Simulation summary

| formula | space group | system | method | remark | hole conductivity effective mass (directional harmonic mean) [m0] |
|---|---|---|---|---|---|
| ordered Sn₀.₅Ge₀.₅Se | No. 26 | - | SCAN | - | 0.358 |
| lithium metatantalate (LiTaO₃) | No. 15 | -3% biaxial strain parallel to (100), zero out-of-plane strain | GGA-PBE | doubtful | 2.101 |